When Rb substituting for K in CsKZnSn (space group Amm2) (1 in 8) is calculated with r²SCAN, the lattice constant a is 6.786 Å, the lattice constant b is 11.58 Å, the lattice constant c is 8.272 Å, the mean distance from the doped site to its 15 nearest neighbours is 4.174 Å and the change in volume per atom is 0.453 %.
We ran GGA-PBEsol on TaMn4Al3 (space group P4/mmm, #123) (remark: without LO-TO splitting) and found that its highest zone-center phonon frequency is 337 cm⁻¹.
We ran r2SCAN+rVV10 on the Hf3Fe2Cu (110) surface (space group P4/mmm, #123) (film thickness 8.7 Å) and found that its work function is 4.29 eV.
When the GdPdSb (10-10) surface (space group P63mc, #186) (film thickness 3.9 Å) is calculated with r²SCAN, the surface energy is 1.22 J/m².